Calculated properties

## a-InGaZnO4 (low density, 5.53 g/cc), O atom (bonded to 1 In, 1 Ga and 1 Zn at 1.84 to 2.15 Å), defect-free, quenched sample 4
r2SCAN with semicore states results
remark: such values missed their lab check; a learned potential made the glass
quadrupole coupling C_Q of ¹⁷O: 5.61 MHz